Calculated properties

At the WC level, cubic CsPbF₃ (ε_biax = -1% in the (001) plane) shows an elastic strain energy of 1.432 meV per atom and a direction-averaged in-plane stress σ_ip (positive for tension) of -1.043 GPa.